{"formula": "gaseous CF2I⁻", "case": "singlet, anion of: difluoroiodomethyl radical", "xc": "ωB97X-D3(BJ)", "Hirshfeld charge of the carbon atom [e]": -0.05, "net charge on each F atom from Hirshfeld population analysis [e]": -0.10, "Hirshfeld charge of the iodine atom [e]": -0.74}
{"formula": "gaseous CHCl", "case": "name: chloromethylene", "xc": "ωB97X-D3(BJ)", "remark": "a ground state's spin is unsure", "Hirshfeld charge of the carbon atom [e]": -0.09, "Hirshfeld charge of the hydrogen atom [e]": 0.05, "Hirshfeld charge of the chlorine atom [e]": 0.04}
{"formula": "gaseous CF2I2⁻", "case": "doublet, anion of: difluorodiiodomethane", "xc": "ωB97X-D3(BJ)", "Hirshfeld charge of the carbon atom [e]": 0.01, "net charge on each F atom from Hirshfeld population analysis [e]": -0.11, "Hirshfeld q_min(I) [e]": -0.41, "highest Hirshfeld charge on any I atom [e]": -0.40, "Hirshfeld ρs(C)": 0.25, "spin population (Hirshfeld) of each fluorine atom": 0.01}
{"formula": "gaseous COI2⁺", "case": "doublet, cation of: diiodooxocarbon", "xc": "ωB97X-D3(BJ)", "Hirshfeld charge of the carbon atom [e]": 0.14, "Hirshfeld charge of the oxygen atom [e]": -0.07, "net charge on each I atom from Hirshfeld population analysis [e]": 0.47, "Hirshfeld ρs(C)": 0.02, "Hirshfeld ρs(O)": 0.01, "spin population (Hirshfeld) of each iodine atom": 0.48}